First-principles data

According to DFT (r2SCAN), Y2CrB6 in Pbam has a theoretical band gap of 0.00 eV.
At the hybrid DFT (HSE06) level, PtLa6Se5 in C2/m shows a theoretical band gap with spin-orbit coupling of 0.00 eV.
At the r2SCAN+rVV10 level, C6HCl6N in Pbcm shows a mean Bader basin volume (C) of 8.6 Å³, a mean Bader basin volume (H) of 4.8 Å³, a mean Bader basin volume (N) of 15.3 Å³ and a mean Bader basin volume (Cl) of 28.3 Å³.
At the DFT (r2SCAN) level, K2YbMoO4(PO4) in Ibca shows a mean Bader charge (K) of 0.89 e, a mean Bader charge (Yb) of 2.26 e, a mean Bader charge (Mo) of 2.70 e, a mean Bader charge (P) of 3.87 e and a mean Bader charge (O) of -1.33 e.
At the r2SCAN+rVV10 level, Ga2PaCl8 in C2/m shows a magnetisation of 0.038 T.
According to DFT (r2SCAN), RhAgLiF6 in P-31c has a mean Bader charge (Li) of 0.92 e, a mean Bader charge (Ag) of 1.09 e, a mean Bader charge (Rh) of 1.86 e and a mean Bader charge (F) of -0.64 e.
At the hybrid DFT (HSE06) level, lead manganite in P2/c shows a theoretical band gap of 0.00 eV.
At the DFT (r2SCAN) level, CsSbPoO6 in Imma shows an energy above hull of 26 meV/atom, a cohesive energy of 3.79 eV/atom, a density of 6.40 g/cm³ and a formation energy with spin-orbit coupling of -1.209 eV/atom.
At the r2SCAN+U+rVV10 level, TiPbKCl6 in Cc shows a site moments (Ti) of 0.82 μB.
According to r2SCAN+rVV10, CuK5O2Se in P4/mmm has a mean electron mass of 1.30 electron masses.
At the r2SCAN+rVV10 level, Tc2AmO8 in P-3m1 shows an electrons per atom (filled shells, O 2p) of 4.6 and a band centre from the Fermi level (filled shells, O 2p) of -5.04 eV.
According to DFT (r2SCAN), HgKF3 in Pm-3m has an electron density of states mass of 0.38 m_e, an effective density of conduction states at 300 K of 5.9e+18 per cm³, a hole mass of 0.87 m_e, a hole density of states mass of 6.1 m_e, an effective density of valence states at 300 K of 3.8e+20 per cm³ and a distance to the next valence band of 0.00 eV.
According to r2SCAN+rVV10 shifted to the HSE06 gap, PuTlH2Br8 in P-1 has a refractive index at long wavelengths of 2.20, an electronic permittivity of 4.85, a refractive index at 589 nm of 1.98, a birefringence at long wavelengths of 0.197, a birefringence at 589 nm of 0.249 and an onset of direct absorption at 1 per μm of 1.27 eV.
According to DFT (r2SCAN), Ca2Sr5 in C2/c has a nearest neighbours (Sr–Ca) of 4.08 Å and a nearest neighbours (Sr–Sr) of 4.17 Å.
At the r2SCAN+rVV10 level, CsDyMnS3 in Cmcm shows a nearest neighbours (Mn–S) of 2.35 Å, a nearest neighbours (Dy–S) of 2.75 Å and a nearest neighbours (Cs–S) of 3.51 Å.
According to DFT (r2SCAN), Ag4Ca2Sr3 in C2/m has a mean Bader basin volume (Sr) of 24.8 Å³, a mean Bader basin volume (Ca) of 19.6 Å³ and a mean Bader basin volume (Ag) of 44.2 Å³.